First-principles data

## a 6-atom Pd cluster on monolayer MoSe2, lowest form found, unreacted with the surface
r²SCAN+rVV10 results
remark: this method missed its lab check
binding energy per atom relative to isolated adatoms (positive = bound): 0.35 eV
detachment energy of one atom to an isolated adatom: 0.52 eV
average binding energy per atom of the supported cluster, free-atom reference (positive = bound): 2.83 eV
E_4 + E_2 − EN (adsorbed clusters, N the total number of atoms): 0.99 eV
E_3 + E_3 − EN (adsorbed clusters, N the total number of atoms): 1.07 eV